Simulation summary

Q: What does B3LYP-D4/C-PCM give for water-induced Si–O bond scission of Si(OH)3-OH in aqueous medium (no added explicit water, 1 mol L⁻¹ etchant, associative reaction path) (remark: this method missed its lab check)?
A: The Gibbs energy change at 25 °C on going from the structure at the foot of the ωB97M-V barrier to the one at its top is 151.2 kJ mol⁻¹.

Task: estimate the B3LYP-D4/C-PCM result for the aqueous cleavage of the Si-N bond of SiF2-NH in the ring SiF2NH(SiH2NH) (a cluster model of silicon nitride) by HF2⁻ (3 further explicit waters, etchant at 1 mol/L, associative path) (remark: this method missed its lab check; rough, as its top isn't a saddle; ωB97M-V's Si-N barriers are far below those from measured etch rates).
Answer: Gibbs energy change at 25 °C on going from the structure at the foot of the ωB97M-V barrier to the one at its top 26.9 kJ mol⁻¹

Task: estimate the B3LYP-D4/C-PCM result for aqueous-phase rupture of the Si–H bond of SiH3-H by the HF2⁻ anion, with the NH4⁺ cation (3 additional explicit water molecules, 1 M preassociated etchant, associative pathway) (remark: this method missed its lab check).
Answer: Gibbs energy change at 25 °C on going from the structure at the foot of the ωB97M-V barrier to the one at its top 85.1 kJ mol⁻¹

Q: What does B3LYP-D4/C-PCM give for Ge–Ge bond oxidation in Ge(OH)F2-GeH3 (a germanium cluster model) by H2O2 in aqueous solution (3 extra explicit H2O, [etchant] = 1 M, multistep oxidation pathway) (remark: this method missed its lab check; B3LYP-D4 and ωB97M-V disagree, so the saddle may be misplaced; a lower path may exist; ωB97M-V's barriers for Ge and SiGe are far above those from measured etch rates)?
A: The Gibbs energy change at 25 °C on going from the structure at the foot of the ωB97M-V barrier to the one at its top is 73.9 kJ mol⁻¹.